According to HSE06+D3(BJ), Nb3MoS8 [R3m] has an average DOS within approximately ±0.4 eV of the Fermi level of 0.440 states/eV per atom.

According to HSE06, Cd$_2$PbTe$_3$ [Pmn2$_1$, orthorhombic] has a formation energy of -0.49 eV per atom.

According to PET-OMat-S+D3(BJ) (machine-learned potential), PbSi$_7$C$_8$ [R3m, rhombohedral] has a shear modulus (VRH average) of 150.2 GPa, a Young's modulus E in the Hill approximation of 358.1 GPa, a second-order elastic constant C$_{11}$ of 417.8 GPa, a second-order elastic constant C$_{12}$ of 93.17 GPa, a second-order elastic constant C$_{13}$ of 60.01 GPa and a second-order elastic constant C$_{33}$ of 483.3 GPa.

At the PBEsol level, GaY$_2$Sc$_3$N$_6$ [P-6m2, hexagonal] (remark: without LO-TO splitting) shows a highest optical phonon frequency at Γ of 757 cm^-1.